With r²SCAN+D3(BJ), we obtain for SnHf2SSe5 (space group Cm, #8) a volume per atom of 25 Å^3/atom. Calculations on YSO (space group Cmce, #64) with GGA-PBEsol yield a formation energy per atom of -2.7 eV per atom.